First-principles data

Formula, Space group, Functional, Remark, Magnetic moment [μ_B/atom]
NaRhSb, P4/nmm, r2SCAN meta-GGA, -, 0.00
monoclinic TcLi2Cl6, "C2, No. 5", r2SCAN meta-GGA, -, 0.00
rhombohedral HfNaPS, "R3m, No. 160", HSE06 hybrid DFT, -, 0.00
rhombohedral SnSrN2, "R-3m, No. 166", r²SCAN+rVV10, -, 0.00
Li2AuBi, F-43m, DFT (PBE), -, 0.00
tetragonal ordered ZnSe0.5S0.5, "P-4m2, No. 115", r²SCAN+rVV10, -, 0.00
trigonal In3Li3Rb2O7, "P31m, No. 157", r2SCAN meta-GGA, -, 0.00
orthorhombic MnBeF4, "Pnma, No. 62", r²SCAN+U, the magnetic order is undecided, 0.00